DFT results

When NiRuIr in Ama2, #40 is calculated with r2SCAN meta-GGA, the Drude plasma energy ħΩ_p is 4.71 eV, the rms Fermi velocity ⟨v_F²⟩^(1/2) is 2.97 ×10⁵ m/s, the ρλ is 7.23 ×10⁻¹⁶ Ω m², the lowest Drude plasma frequency is 3.94 eV, the maximum plasma frequency is 5.18 eV and the figure of merit ρλ along the optimal transport axis is 5.76 ×10⁻¹⁶ Ω m². When Ba5SrAg3 in C2/m is calculated with r2SCAN meta-GGA, the Drude plasma energy ħΩ_p is 1.86 eV, the rms Fermi velocity ⟨v_F²⟩^(1/2) is 2.48 ×10⁵ m/s, the ρλ is 39.0 ×10⁻¹⁶ Ω m², the lowest Drude plasma frequency is 1.76 eV, the maximum plasma frequency is 2.01 eV and the figure of merit ρλ along the optimal transport axis is 37.5 ×10⁻¹⁶ Ω m². When Ca<sub>3</sub>Ga<sub>4</sub>Al<sub>7</sub> in C2/m, #12 is calculated with r2SCAN meta-GGA, the Drude plasma energy ħΩ_p is 3.74 eV, the rms Fermi velocity ⟨v_F²⟩^(1/2) is 6.63 ×10⁵ m/s, the ρλ is 25.0 ×10⁻¹⁶ Ω m², the lowest Drude plasma frequency is 3.20 eV, the maximum plasma frequency is 4.36 eV and the figure of merit ρλ along the optimal transport axis is 18.7 ×10⁻¹⁶ Ω m². When NaIrIn<sub>5</sub> in P4/mmm, #123 is calculated with r2SCAN meta-GGA, the Drude plasma energy ħΩ_p is 5.46 eV, the rms Fermi velocity ⟨v_F²⟩^(1/2) is 8.95 ×10⁵ m/s, the ρλ is 15.6 ×10⁻¹⁶ Ω m², the lowest Drude plasma frequency is 5.45 eV, the maximum plasma frequency is 5.47 eV and the figure of merit ρλ along the optimal transport axis is 15.5 ×10⁻¹⁶ Ω m².